Simulation summary

With AM05, we obtain for elemental selenium (space group Pm-3m) a density of states within about 0.2 eV of the Fermi level of 0.496 states/eV per atom and a mean Fermi velocity of 15.81 10⁵ m/s.

With r²SCAN+rVV10, we obtain for GeNi4Si3 (space group R3) ((10-10) biaxial strain, ε = -1.5%) a density of states within about 0.2 eV of the Fermi level of 0.327 states/eV per atom.

With PBE+D3(BJ), we obtain for GaS2Se2V (space group P-4m2) (-4.5% (001) biaxial strain, out-of-plane dimension fixed) a density of states within about 0.2 eV of the Fermi level of 0.464 states/eV per atom, a spin polarisation near the Fermi level of 62.11 %, a largest spin moment on one atom of 1.008 μB and a mean in-plane stress, positive in tension of -4.123 GPa.

Calculations on magnesium gallium oxide (space group I4/mmm) with r2SCAN (remark: doubtful) yield a density of states within about 0.2 eV of the Fermi level of 0.141 states/eV per atom.